DFT results

Compound, Symmetry, Functional, Result
SrPb4Se5, No. 71, r2SCAN+rVV10, electron density of states mass 1.2 m_e; effective density of conduction states at 300 K 3.1e+19 per cm³; distance to the next conduction band 0.14 eV; hole mass 0.25 m_e; hole density of states mass 0.38 m_e; effective density of valence states at 300 K 6e+18 per cm³
V4W4Cr, No. 139, r2SCAN meta-GGA, absorption of a small sphere in water (400 to 700 nm) 10 μm²/μm³; absorption of a small sphere in water (700 to 1350 nm) 4.3 μm²/μm³
Rb2Bi(IO3)5, No. 39, r2SCAN meta-GGA, shear modulus 15.2 GPa; Young's modulus 38.8 GPa; Poisson ratio 0.27; density 5.17 g/cm³; hydrostatic bulk modulus 27.6 GPa; universal anisotropy index 1.5
TiZnGa2, No. 123, r2SCAN meta-GGA, states at the Fermi level 0.26 per eV per atom
RbKSiSeS2, No. 12, r2SCAN+rVV10, "electrons per atom (filled shells, Rb 4p) 6.0; band centre from the valence band top (filled shells, Rb 4p) -10.23 eV; electrons per atom (filled shells, K 3p) 6.0; band centre from the valence band top (filled shells, K 3p) -13.02 eV; electrons per atom (filled shells, Si 3p) 2.2; electrons per atom (filled shells, Se 4p) 4.9"
RbTl(BH4)2, R-3m, r2SCAN shifted to the HSE06 gap, onset of direct absorption at 1 per μm 5.74 eV; theoretical onset above band gap 0.16 eV; onset of direct absorption at 10 per μm 6.00 eV; direct absorption at 589 nm 0.00 per μm; efficiency of an ideal solar cell 0.5 μm thick by direct absorption 0.0 %
C21H44LiN3Si2, P1, r2SCAN+rVV10, shear modulus 4.9 GPa; Young's modulus 12.4 GPa; Poisson ratio 0.27; density 1.12 g/cm³; hydrostatic bulk modulus 9.0 GPa; universal anisotropy index 0.75
Cs3Mo2O7Br, No. 194, r2SCAN meta-GGA, elastic constant (C11) 31.3 GPa; elastic constant (C12) 14.6 GPa; elastic constant (C13) 17.3 GPa; elastic constant (C33) 61.2 GPa; elastic constant (C44) 12.3 GPa
SrHfSb2, No. 160, r2SCAN+rVV10, formation energy -0.88 eV/atom
La4BiAsTe2, No. 10, r2SCAN+rVV10, states at the Fermi level per eV per atom of its element (La 5d) 0.70; states at the Fermi level per eV per atom of its element (La 4f) 0.12; states at the Fermi level per eV per atom of its element (Bi 6s) 0.002; states at the Fermi level per eV per atom of its element (Bi 6p) 0.097; states at the Fermi level per eV per atom of its element (As 4s) 0.003; states at the Fermi level per eV per atom of its element (As 4p) 0.057
PdCrSnO6, No. 102, r2SCAN meta-GGA, gap slope with pressure 4.9 meV/GPa; theoretical gap slope with log volume -1.11 eV; theoretical least direct gap slope with log volume -0.86 eV; log moment slope with log volume 0.50; hydrostatic bulk modulus 227 GPa
Rh4PdPt4, No. 139, r2SCAN meta-GGA, states at Fermi level with spin-orbit coupling 1.37 per eV per atom
K2AgPuCl8, No. 2, r2SCAN+U, "electrons per atom (filled shells, K 3p) 6.0; band centre from the valence band top (filled shells, K 3p) -11.83 eV; electrons per atom (filled shells, Ag 4d) 9.5; band centre from the valence band top (filled shells, Ag 4d) -3.21 eV; electrons per atom (filled shells, Pu 6d) 2.2; electrons per atom (filled shells, Pu 5f) 4.8"
Mg2Ir5AlP2, No. 127, r2SCAN meta-GGA, mean Bader basin volume (Mg) 5.3 Å³; mean Bader basin volume (Ir) 21.0 Å³; mean Bader basin volume (Al) 5.6 Å³; mean Bader basin volume (P) 12.0 Å³
Ba2AgZn3Sn4, P-4m2, r2SCAN meta-GGA, mean Bader charge (Ba) 1.25 e; mean Bader charge (Ag) -0.43 e; mean Bader charge (Zn) -0.11 e; mean Bader charge (Sn) -0.43 e
CsCeNiS3, No. 63, r2SCAN+rVV10 shifted to the HSE06 gap, theoretical onset above band gap 0.09 eV; onset of direct absorption at 10 per μm 1.91 eV; direct absorption at 589 nm 34 per μm; efficiency of an ideal solar cell 0.5 μm thick by direct absorption 27.4 %
BeIn2Po4, I-4, HSE06 hybrid DFT, theoretical band gap 0.86 eV
LaPd4Zn2Al, No. 166, r2SCAN meta-GGA, states at the Fermi level 0.42 per eV per atom
NiCr2S4, No. 12, r2SCAN meta-GGA, field gradient Vzz (Ni) -1.70 ×10²¹ V/m²; field gradient's asymmetry (Ni) 0.80; quadrupole coupling size (Ni) 6.68 MHz; highest NQR line (Ni) 3.67 MHz; field gradient Vzz (Cr) -1.19 ×10²¹ V/m²; field gradient's asymmetry (Cr) 0.20
BaZn2Ga, No. 38, r2SCAN meta-GGA, states at the Fermi level per eV per atom of its element (Ba 5d) 0.76; states at the Fermi level per eV per atom of its element (Zn 3d) 0.010; states at the Fermi level per eV per atom of its element (Ga 4s) 0.034; states at the Fermi level per eV per atom of its element (Ga 4p) 0.42
KVHBP2O9, No. 2, r2SCAN+U, "electrons per atom (filled shells, K 3p) 6.0; band centre from the valence band top (filled shells, K 3p) -12.55 eV; electrons per atom (filled shells, V 3d) 3.0; band centre from the valence band top (filled shells, V 3d) -2.25 eV; electrons per atom (filled shells, H 1s) 0.3; band centre from the valence band top (filled shells, H 1s) -8.33 eV"
BaSn2Bi, Cm, r2SCAN+rVV10, mean Bader basin volume (Ba) 27.9 Å³; mean Bader basin volume (Sn) 33.0 Å³; mean Bader basin volume (Bi) 35.9 Å³
Sc39N34, No. 164, r2SCAN meta-GGA, states at the Fermi level 0.16 per eV per atom
Ca2AgZnF8, No. 2, r2SCAN meta-GGA, mean Bader basin volume (Ag) 15.2 Å³; mean Bader basin volume (Ca) 11.3 Å³; mean Bader basin volume (Zn) 9.6 Å³; mean Bader basin volume (F) 13.7 Å³